Simulation summary

| crystal | space group | system | theory | remark | result |
|---|---|---|---|---|---|
| a-InGaO (In:Ga = 2:1) | - | O atom (neighbours In at 2.12 Å (which has 5 O), In at 2.13 Å (5 O), Ga at 2.20 Å (5 O), In at 2.38 Å (6 O); 2.22 Å from the defect) at an O vacancy (charge +2; the missing O was bonded to 4 In; nearest metals In at 2.2 Å, In at 2.3 Å, In at 2.3 Å, In at 2.5 Å and In at 3.6 Å) | LAK on r²SCAN geometries | such values missed their lab check; a learned potential made the glass | C_Q (e²qQ/h) of ¹⁷O -2.75 MHz; quadrupole asymmetry parameter η 0.40 |
| alpha-Al2O3 | R-3c | carbon-fluorine pair (C_Al–F_O), C1 geometry, q = +3 | r2SCAN meta-GGA | - | ⟨d(C–O)⟩ over 3 O neighbors of the defect C 1.298 Å; ⟨d(F–Al)⟩ over 2 Al neighbors of the defect F 1.864 Å; net spin magnetic moment 1 μB |
| Ga3AlP4 | P-43m | W on Al's site, an ordered alloy | G0W0 from r²SCAN + r²SCAN relaxation energies | spin-orbit coupling matters here, and is left out; less sure for a partly filled d or f shell; not converged with the cell's size; not checked against measurements | (0/−) CTL above the VBM 1.82 eV |
| Nb-for-Ti substitution in amorphous Ti38B25N37 | - | averaged over sites | RPBE on r²SCAN geometries | not checked against measurements; a learned potential made the glass; sites were chosen for an easy hop of the host's atom | attractive interaction energy with a neighbouring Ti vacancy (negative if repulsive) -0.02 eV |